Crystal  Symmetry  Method  Remark  Direct absorption onset at α = 1 μm⁻¹ [eV]  Calculated energy difference ΔE (absorption onset minus band gap) [eV]  Direct absorption onset at α = 10 μm⁻¹ [eV]  Optical absorption coefficient for vertical transitions at a wavelength of 589 nm [per μm]  Ideal PCE at 0.5 μm absorber thickness (direct transitions only) [%]
Co2K2O6Pt  C2/m  r2SCAN+U shifted to the HSE06 gap  -  4.07  0.14  4.21  0.00  0.0
Li3SbSe3  R3c  r2SCAN shifted to the HSE06 gap  -  3.19  0.37  3.33  0.00  2.7
CsO12P4Sm  P2_1/c  r2SCAN shifted to the HSE06 gap  4f levels left out  8.00  0.41  8.33  0.00  0.0
C14H19BrO4  P21  r2SCAN+rVV10 shifted to the HSE06 gap  -  5.89  0.69  7.89  0.00  0.0
AlGaHgS4  I-4  r2SCAN shifted to the HSE06 gap  -  2.89  0.04  3.69  0.00  5.8
C14H12BClN2O2  C2/m  r2SCAN+rVV10 shifted to the HSE06 gap  -  3.85  0.14  4.51  0.00  0.3
rhombohedral Cl3Cr  R-3  r2SCAN+U+rVV10 shifted to the HSE06 gap  -  3.95  0.07  4.10  0.00  0.0
orthorhombic GeMgN2  -  r2SCAN shifted to the HSE06 gap  -  4.21  0.07  4.99  0.00  0.0